an N dangling bond (backed by two Si) near the interface of Si3N4 on the polar faces of Al0.25Ga0.75N, 2.7 Å into the amorphous Si3N4 from interface 1, the metal face, (0001), of Al0.25Ga0.75N against Si3N4, total charge +1, reaction: among the atoms of N-H + H on an anion, a step that breaks Al-H, N-H and N-H and forms H-H and N-H by HISS + transition-state theory with a kT/h prefactor (remark: one path at one site in one model; a more direct path may be much lower; not checked against measurements) → log10 of the ZPE-corrected forward rate constant in s⁻¹ at 125 °C -17.7, log10 of the ZPE-corrected forward rate constant in s⁻¹ at 400 °C -5.0, log10 k_r (s⁻¹, ZPE-corrected, T = 125 °C) -17.6, log10 k_r (s⁻¹, ZPE-corrected, T = 400 °C) -4.9
B on Ru's site in amorphous Ru80P20, mean over sites by DFT-r2SCAN (remark: not checked against measurements; a learned potential made the glass; sites were chosen for an easy hop of the host's atom) → migration energy for exchange with a neighbouring Ru vacancy 0.88 eV